Calculations on the band of the Si-O stretch of OH bonded to Si (mixed with the bend of OH bonded to Si; motion of the slab's own bonds; the lower in wavenumber of 2 such; one mode per cell) at the reacting site after the step O-H* + Hf(MeCp)2Me(OMe) → O-Hf(MeCp)Me(OMe)* + MeCpH on α-cristobalite SiO2(101) with 4.9 single silanols per nm² (1.6 nm² cell) with DFT-PBEsol (remark: the product may have lower forms) yield an average length of the stretching bonds of 1.635 angstrom.
Calculations on the reaction Al(CH3CH(CH2)CH3)3* → Al(CH3CH(CH2)CH3)2* + CH3CH(CH2)CH3* on Al/Ni-terminated NiAl(110) precovered with 1.8 PF3 per nm² (1.64 nm² cell) with harmonic transition-state theory on rev-vdW-DF2 (remark: this method missed its lab check on clean surfaces' barriers; an adsorbed state may be short-lived; the saddle has no imaginary mode on a rigid slab; may be too fast, as any rise to the separated fragments isn't counted) yield a log10 k_fwd (s⁻¹) at 200 °C of 10.0, a log10 k_fwd (s⁻¹) at 300 °C of 10.4 and a log10 k_fwd (s⁻¹) at 400 °C of 10.7.
With r2SCAN on HSE06 geometries, we obtain for a pair made of an Y dopant on a Hf site and a Zr dopant on a Hf site (Y_Hf–Zr_Hf) in ferroelectric orthorhombic hafnium dioxide (charge +1, spin 1, about C1 symmetry, nucleus: O with 3 Hf at 2.06 to 2.30 Å and 1 O at 2.31 Å, 2.81 Å from the atom with the most spin) (remark: the electron may be partly the host's own) a C_Q(¹⁷O) of -5.70 MHz and a Voronoi atomic spin population ρ of 0.356 electrons.
With DFT-HSE06, we obtain for a pair made of a Zn dopant on an In site and a Zr dopant on an In site (Zn_In–Zr_In) in bixbyite indium sesquioxide (charge +1, spin 1/2, on the In site with 6 O at a mean 2.19 Å and the In site with 6 O at a mean 2.19 Å, about C1 symmetry, nucleus: O with 1 Zn at 2.05 Å and 3 In at 2.19 to 2.24 Å, 2.86 Å from the atom with the most spin) an a_iso(¹⁷O) of -4.10 MHz, an anisotropic part b of the ¹⁷O hyperfine interaction (A∥ = a_iso + 2b) of -7.43 MHz, a C_Q(¹⁷O) of -1.32 MHz, an EFG asymmetry parameter η of 0.44, a Voronoi atomic spin population ρ of 0.040 electrons and a s-orbital spin population in the atom's PAW sphere of 0.001 electrons.
Calculations on gaseous NiH(dmamp)⁺ (cation of: (1-dimethylamino-2-methyl-2-propoxo)hydridonickel) with ωB97M-V//ωB97X-D3(BJ) yield a multiplicity of the electronic ground state of 2.
Calculations on (10-10) cleavage through a layer of substitutional Ru on Ta sites in hexagonal tantalum(III) nitride (TaN) in P-6m2 (WC-type structure, 2.95 Ru per nm² or 1 per 4 primitive cells of the plane, neutral cell, cut between atomic planes 1.70 Å apart, with N outermost on one side and Ta on the other) with DFT-r2SCAN (remark: r2SCAN probably overstates the clean faces' magnetism) yield a maximum local magnetic moment at a rigid opening of 0.65 Å of 0.57 μ_B, a maximum local magnetic moment at a rigid opening of 0.9 Å of 0.79 μ_B, a maximum local magnetic moment at a rigid opening of 1.4 Å of 0.88 μ_B, a maximum local magnetic moment at a rigid opening of 2.2 Å of 1.10 μ_B and a max. atomic magnetic moment (rigid cleavage, fully separated) of 1.05 μ_B.
Calculations on an unsupported (-111) nanosheet comprising 6 cationic layers of m-Hf0.5Zr0.5O2 (P21/c) (Hf and Zr in alternate planes, with 2 H2O taken up on each face, doped with 2 N for O and 1 O vacancy per 44 Å² cell, dopants in the middle layers) with one-shot HSE06 on r2SCAN+rVV10 orbitals and geometries (remark: not checked against measurements) yield an E_sol (NH3 in, H2O out) of 2.987 eV per N.
With HSE06 on r2SCAN+rVV10 geometries, we obtain for polar orthorhombic (Pca21) ZrO2 with Ti on 12.5% of the cation sites ((001) film at -2% biaxial strain, one quasi-random Zr28Ti4O64 cell, uniform polarization reversal with the polar and spacer layers swapping roles) a calculated band gap (at the transition state) of 4.72 eV.
With DFT-HSE06, we obtain for W on Si's site near the interface of pseudomorphic Si0.75Ge0.25 on Si(001) (2.0 Å into the Si from interface 1, at a site bonded to 4 Si) (remark: one site in one model) a net spin magnetic moment in charge state 0 of 2 μ_B, a d(W–Si), shortest bond of the W atom, q = 0 of 2.442 angstrom, a partial charge of the tungsten atom from intrinsic atomic orbitals, charge state 0 of 0.42 e and a max. Hirshfeld spin per atom (W, q = 0) of 1.56 μ_B.
Calculations on O-site N near the a-HfO2/a-InGaZn4O7 interface (4.0 Å into the amorphous InGaZn4O7 from interface 2, at a site bonded to 1 Ga + 2 Zn) with TASK (remark: one site in one model; the glass itself may hold the carrier; not converged with the cell's size; the same calculation in HSE06 missed its lab check) yield an ε(+2/0) − E_VBM, a-InGaZn4O7 of 0.93 eV and an ε(0/-1) − E_VBM, a-InGaZn4O7 of 1.42 eV.
With r2SCAN+rVV10//rev-vdW-DF2, we obtain for SiH3N(CH3)2 adsorbed on Si-terminated MnP-type RhSi(011) (axes b < a < c) precovered with 12.6 Si per nm² (1.58 nm² cell) (remark: the same calculation in rev-vdW-DF2 missed its lab check on clean surfaces; the search may have missed a lower arrangement of the layer) an adsorption energy (negative values indicate binding) of -0.99 eV.
With rev-vdW-DF2//r2SCAN+rVV10, we obtain for the reaction 1/2 S2(g) → S(surface) on originally adsorbate-free Ge(100) with buckled dimer rows in p(2×2) order, with 6.3 S nm⁻² added by adsorption (1.28 nm² cell) (remark: r2SCAN+rVV10 missed its lab check on metals; a rebuilt layer, which a real surface needn't reach) an integral reaction energy at this coverage, averaged from zero coverage of -1.71 eV and an average reaction energy from 3.1 per nm² to this coverage of -1.77 eV.
With HSE06 on r2SCAN geometries, we obtain for an O atom (bonded to 1 Ga and 3 Zn; 3.35 Å from the defect) at an O vacancy (charge 0; the missing O was bonded to 2 Ga and 1 Zn; nearest metals Ga at 1.6 Å, Ga at 1.7 Å, Zn at 2.7 Å, Ga at 3.4 Å and Zn at 3.5 Å) in In-Ga-Zn oxide (amorphous, 2:3:1 metal atomic ratio) (remark: such values missed their lab check; a learned potential made the glass; the sign means little, as η is near 1) an electric quadrupole coupling constant C_Q of the O-17 nucleus of -2.67 MHz.
With DFT-PBEsol, we obtain for zinc blende AlN with Dy on 25% of the cation sites (stress-free, one quasi-random Al36Dy12N48 cell) (remark: not checked against measurements) an energy relative to the wurtzite phase of 103.9 meV per formula unit.
Calculations on an ordered monolayer of the alcohol C10H5F17O (R-OH → RO* + ½ H2, R = 1H,1H,2H,2H-perfluorodecyl) on Pt(111) (clean surface) with BEEF-vdW on rev-vdW-DF2 geometries (remark: this kind of calculation missed its lab check) yield a surface density that minimises the energy per adsorbed molecule (2.5, 3 and 3.75 compared) of 2.50 molecules/nm².
With DFT-HSE06, we obtain for a pair made of a F dopant on a C site and a Ge dopant on a Si site (F_C–Ge_Si) in 4H-carborundum (4H polytype, charge 0, spin 1/2, on the hexagonal site of Si and the quasi-cubic site of C, about C1 symmetry, nucleus: Si with 4 C at 1.86 to 1.89 Å, 3.33 Å from the atom with the most spin) (remark: the isotropic part lacks core polarization) a ²⁹Si HFC A_xx (principal value of smallest magnitude) of -39.9 MHz, an intermediate-magnitude principal value of the ²⁹Si hyperfine tensor of -40.0 MHz and a largest-magnitude principal value of the ²⁹Si hyperfine tensor of -50.7 MHz.